Calculated properties

Within r²SCAN, CaLu₂O₄ (Pnma) (at T = 300 K) is found to have a lattice thermal conductivity of 3.0 W/(m K), an isotopically pure lattice thermal conductivity of 3.1 W/(m K), a lattice thermal conductivity in 100 nm grains of 2.4 W/(m K), a lattice thermal diffusivity of 1.2 mm²/s, an isochoric heat capacity of 2.61 MJ/(m³ K) and a heat capacity weighted anharmonic linewidth percent of frequency of 3.8.

Within r2SCAN+U, CoGeTeO₆ (P-31c) (at T = 300 K) is found to have a lattice thermal conductivity (a) of 15 W/(m K), a lattice thermal conductivity (b) of 15 W/(m K) and a lattice thermal conductivity (c) of 9.3 W/(m K).

Within r²SCAN, BaRuTeO6 (P312) (at 600 K) is found to have a lattice thermal conductivity of 2.7 W/(m K), an isotopically pure lattice thermal conductivity of 2.7 W/(m K), a lattice thermal conductivity in 100 nm grains of 2.3 W/(m K), a lattice thermal diffusivity of 1.1 mm²/s, an isochoric heat capacity of 2.49 MJ/(m³ K) and a heat capacity weighted anharmonic linewidth percent of frequency of 3.7.

YAlTiO5 (Pbam) (at 300 K) was studied in r²SCAN, where its lattice thermal conductivity equals 7.2 W/(m K), its isotopically pure lattice thermal conductivity equals 7.2 W/(m K), its lattice thermal conductivity in 100 nm grains equals 5.0 W/(m K), its lattice thermal diffusivity equals 2.6 mm²/s, its isochoric heat capacity equals 2.72 MJ/(m³ K) and its heat capacity weighted anharmonic linewidth percent of frequency equals 1.6.

indium monoselenide (C2/m) (at T = 600 K) was studied in r2SCAN+rVV10, where its lattice thermal conductivity (a) equals 2.1 W/(m K), its lattice thermal conductivity (b) equals 2.2 W/(m K) and its lattice thermal conductivity (c) equals 0.97 W/(m K).

Ag₄SnP₁₀ (R3m) (at T = 300 K) was studied in r²SCAN (remark: metallic, and in good metals electrons carry most of the heat; the lattice part leaves out scattering by electrons, so may be too high), where its lattice thermal conductivity equals 2.4 W/(m K), its isotopically pure lattice thermal conductivity equals 2.4 W/(m K), its lattice thermal conductivity in 100 nm grains equals 1.5 W/(m K), its lattice thermal diffusivity equals 1.4 mm²/s, its isochoric heat capacity equals 1.79 MJ/(m³ K) and its heat capacity weighted anharmonic linewidth percent of frequency equals 1.9.

Within r²SCAN, Ti₂Pt₂AlSb (I-42d) (at T = 600 K) is found to have a lattice thermal conductivity of 7.3 W/(m K), an isotopically pure lattice thermal conductivity of 7.3 W/(m K), a lattice thermal conductivity in 100 nm grains of 4.1 W/(m K), a lattice thermal diffusivity of 3.4 mm²/s, an isochoric heat capacity of 2.15 MJ/(m³ K) and a heat capacity weighted anharmonic linewidth percent of frequency of 1.2.

BaMg2O3 (Immm) (at 300 K) was studied in r²SCAN, where its lattice thermal conductivity equals 9.6 W/(m K), its isotopically pure lattice thermal conductivity equals 9.8 W/(m K), its lattice thermal conductivity in 100 nm grains equals 6.6 W/(m K), its lattice thermal diffusivity equals 3.8 mm²/s, its isochoric heat capacity equals 2.51 MJ/(m³ K) and its heat capacity weighted anharmonic linewidth percent of frequency equals 1.8.

Within r²SCAN, sodium hexafluorotitanate (P321) (at T = 300 K) is found to have a lattice thermal conductivity of 1.1 W/(m K), an isotopically pure lattice thermal conductivity of 1.1 W/(m K), a lattice thermal conductivity in 100 nm grains of 1.0 W/(m K), a lattice thermal diffusivity of 0.44 mm²/s, an isochoric heat capacity of 2.55 MJ/(m³ K) and a heat capacity weighted anharmonic linewidth percent of frequency of 7.8.

ordered Mg₀.₇₅Cd₀.₂₅O (Cmmm) (at T = 600 K) was studied in r²SCAN, where its lattice thermal conductivity equals 4.4 W/(m K), its isotopically pure lattice thermal conductivity equals 4.4 W/(m K), its lattice thermal conductivity in 100 nm grains equals 3.5 W/(m K), its lattice thermal diffusivity equals 1.2 mm²/s, its isochoric heat capacity equals 3.76 MJ/(m³ K) and its heat capacity weighted anharmonic linewidth percent of frequency equals 5.9.

CaTiTeO₆ (P312) (at T = 600 K) was studied in r²SCAN, where its lattice thermal conductivity equals 3.6 W/(m K), its isotopically pure lattice thermal conductivity equals 3.6 W/(m K), its lattice thermal conductivity in 100 nm grains equals 2.9 W/(m K), its lattice thermal diffusivity equals 1.2 mm²/s, its isochoric heat capacity equals 2.95 MJ/(m³ K) and its heat capacity weighted anharmonic linewidth percent of frequency equals 3.8.

iron dititanate (C2/c) (at T = 300 K) was studied in r2SCAN+U, where its lattice thermal conductivity (a) equals 5.5 W/(m K), its lattice thermal conductivity (b) equals 6.1 W/(m K) and its lattice thermal conductivity (c) equals 6.5 W/(m K).